Crystal, Space group, Case, Functional, Surface formation energy [J/m^2]
2H Cu3Al martensite(100) surface, -, -, r2SCAN, 1.5
orthorhombic Na3SI(001) surface, Pnma, -, r²SCAN+rVV10, 0.4
orthorhombic Zr3GeSi(310) surface, Cmmm, -, r2SCAN, 2.1
cubic ScZr3N(111) surface, Pm-3m, -, PBEsol, 1.8
monoclinic PbTi2O6(001) surface, C2/m, -, r²SCAN+rVV10, 1.2
hexagonal Zr6NiBi2(11-20) surface, P-62m, no spin, r2SCAN, 1.4
kesterite CZTSe(110) surface, I-4, -, r2SCAN, 0.5
rhombohedral Sc2RuZn3(02-21) surface, R-3m, -, r²SCAN+rVV10, 1.7
cubic Ba2ZnTeO6(311) surface, Fm-3m, -, PBEsol, 1.1
tetragonal LaCo8Si5(211) surface, I4/mcm, -, r2SCAN, 2.0
cubic NaMn7O12(310) surface, -, -, r2SCAN, 1.2
cubic Nb3Sb2Te5(111) surface, Pm-3m, -, r2SCAN, 0.8